DFT results

trigonal In<sub>3</sub>GaSe<sub>3</sub>S (P3m1, #156), I<sub>Se</sub> defect (site 1 of 3), 1 in 12 by r2SCAN+D3(BJ) (remark: doubtful: it includes the strain energy of another functional's geometry) => ΔE<sub>sub</sub> 1.32 eV
LiSi2N3 (Cmc21), Ga substituting for Si, 1 in 12 by PET-OMat-S (machine-learned potential) => ΔE<sub>sub</sub> 3.26 eV